polar dissociation of an isolated PtOCl molecule to PtCl⁺ and O⁻ by electron impact by PBE0-D3(BJ)//ωB97X-D3(BJ) (remark: not checked against measurements; a ground state's spin is unsure) → Eth (thermochemical, 0 K) 12.06 eV
the gas-phase ion-pair formation e⁻ + Mo(CO)3(CNMe) → Mo(CO)2(CNMe)⁻ + CO⁺ + e⁻, CNMe: methyl isocyanide by r2SCAN-D4//ωB97X-D3(BJ) (remark: not checked against measurements) → Eth (thermochemical, 0 K) 14.75 eV
EI fragmentation CF3CH2CF3 + e⁻ → [CF3]⁺ + CF3CH2 + 2e⁻ (gas phase), parent molecule: 1,1,1,3,3,3-hexafluoropropane by r2SCAN-D4//ωB97X-D3(BJ) → Eth (thermochemical, 0 K) 12.93 eV
the gas-phase ion-pair formation e⁻ + Rh(CO)(N2) → Rh(N2)⁻ + CO⁺ + e⁻ by r2SCAN-D4//ωB97X-D3(BJ) (remark: not checked against measurements) → Eth (thermochemical, 0 K) 15.01 eV
gas-phase dissociative electron attachment e⁻ + GaMe2(SiMe3) → GaMe2 + SiMe3⁻ by B2GP-PLYP-D3(BJ)//ωB97X-D3(BJ) (remark: not checked against measurements) → Eth (thermochemical, 0 K) 2.18 eV
loss of Cl⁻ from BeCl2 on gas-phase electron attachment to leave neutral BeCl by ωB97M-V//ωB97X-D3(BJ) (remark: not checked against measurements) → Eth (thermochemical, 0 K) 2.08 eV
gas-phase negative-ion formation process PtI + e⁻ → I⁻ + Pt by PBE0-D3(BJ)//ωB97X-D3(BJ) (remark: not checked against measurements; includes a large, rough spin-orbit shift; a ground state's spin is unsure) → Eth (thermochemical, 0 K) -0.38 eV
gas-phase negative-ion formation process SbS + e⁻ → S⁻ + Sb by CCSD(T)//ωB97X-D3(BJ) (remark: not checked against measurements) → Eth (thermochemical, 0 K) 1.44 eV
gas-phase ion-pair formation e⁻ + SiMe(NH2)3 → SiMe(NH2)2⁺ + NH2⁻ + e⁻ by CCSD(T)//ωB97X-D3(BJ) (remark: not checked against measurements) → Eth (thermochemical, 0 K) 9.50 eV
gas-phase dissociative ionization e⁻ + AsMe2(iPr) → AsMe(iPr) + CH3⁺ + 2 e⁻ by CCSD(T)//ωB97X-D3(BJ) (remark: not checked against measurements) → Eth (thermochemical, 0 K) 12.59 eV
CF3⁻ + Zn DEA channel of gaseous Zn(CF3) by PBE0-D3(BJ)//ωB97X-D3(BJ) (remark: not checked against measurements) → Eth (thermochemical, 0 K) -0.82 eV
Br-atom loss on electron ionization of gaseous BFBr (products: BF⁺ + Br + 2 e⁻) by CCSD(T)//ωB97X-D3(BJ) (remark: not checked against measurements) → Eth (thermochemical, 0 K) 13.03 eV
gas-phase dissociative ionization e⁻ + Ti(NEtMe)4 → Ti(NEtMe)3 + NEtMe⁺ (rearranged) + 2 e⁻ by B2GP-PLYP-D3(BJ)//ωB97X-D3(BJ) (remark: not checked against measurements) → Eth (thermochemical, 0 K) 8.82 eV
the gas-phase ion-pair formation e⁻ + WClBr4 → WBr4⁺ + Cl⁻ + e⁻ by r2SCAN-D4//ωB97X-D3(BJ) (remark: not checked against measurements) → Eth (thermochemical, 0 K) 6.91 eV
gas-phase dissociative ionization e⁻ + ZrMeF → ZrF⁺ + CH3 + 2 e⁻ by CCSD(T)//ωB97X-D3(BJ) (remark: not checked against measurements; a ground state's spin is unsure) → Eth (thermochemical, 0 K) 9.65 eV
gas-phase dissociative ionization e⁻ + ZrCl3(NHMe) → ZrCl2(NHMe)⁺ + Cl + 2 e⁻ by r2SCAN-D4//ωB97X-D3(BJ) (remark: not checked against measurements) → Eth (thermochemical, 0 K) 11.90 eV
gas-phase ion-pair formation e⁻ + Co(CO)(NO)(CNMe) → Co(CO)(CNMe)⁺ + NO⁻ + e⁻, CNMe: methyl isocyanide by PBE0-D3(BJ)//ωB97X-D3(BJ) (remark: not checked against measurements) → Eth (thermochemical, 0 K) 7.38 eV
loss of Cl⁻ from IrCl2Br2 on gas-phase electron attachment to leave neutral IrClBr2 by PBE0-D3(BJ)//ωB97X-D3(BJ) (remark: not checked against measurements; a ground state's spin is unsure) → Eth (thermochemical, 0 K) -1.23 eV
gas-phase DEA channel In(AsH3) + e⁻ → In⁻ + AsH3 by PBE0-D3(BJ)//ωB97X-D3(BJ) (remark: not checked against measurements; an atom's spin-orbit lowering may be too small) → Eth (thermochemical, 0 K) -0.27 eV
gas-phase dissociative ionization e⁻ + AuMe(CNMe) → Au(CNMe) + CH3⁺ + 2 e⁻, CNMe: methyl isocyanide by PBE0-D3(BJ)//ωB97X-D3(BJ) (remark: not checked against measurements) → Eth (thermochemical, 0 K) 13.44 eV
EI fragmentation Ru(CO)(NH3) + e⁻ → [NH3]⁺ + Ru(CO) + 2e⁻ (gas phase) by B2GP-PLYP-D3(BJ)//ωB97X-D3(BJ) (remark: not checked against measurements) → Eth (thermochemical, 0 K) 11.33 eV
gas-phase dissociative ionization e⁻ + SnCl3(acac) → SnCl2(acac) + Cl⁺ + 2 e⁻, acac: acetylacetonato by r2SCAN-D4//ωB97X-D3(BJ) (remark: not checked against measurements) → Eth (thermochemical, 0 K) 16.46 eV
the gas-phase ion-pair formation e⁻ + CoCl2(tmeda) → CoCl2⁻ + tmeda⁺ + e⁻, tmeda: tetramethylethylenediamine by PBE0-D3(BJ)//ωB97X-D3(BJ) (remark: not checked against measurements) → Eth (thermochemical, 0 K) 6.62 eV
dissociative (e,2e) reaction of gas-phase CHI leading to neutral CH and the I⁺ ion by ωB97M-V//ωB97X-D3(BJ) (remark: a ground state's spin is unsure) → Eth (thermochemical, 0 K) 12.94 eV